Simulation summary

r2SCAN+rVV10 predicts that C12H22Er2O23 [P1] has a B/G of 2.28, a longitudinal acoustic velocity of 4.81 km/s, a transverse wave speed c_T of 2.53 km/s, a mean sound speed of 2.83 km/s, a Debye temperature of 405 K and a theoretical minimum κ_L of 1.3 W m-1 K-1.
DFT (r2SCAN) gives LiRuF6 [R-3] a B/G of 0.97, a longitudinal acoustic velocity of 3.46 km/s, a transverse wave speed c_T of 2.28 km/s, a mean sound speed of 2.49 km/s, a Debye temperature of 321 K and a theoretical minimum κ_L of 0.84 W m-1 K-1.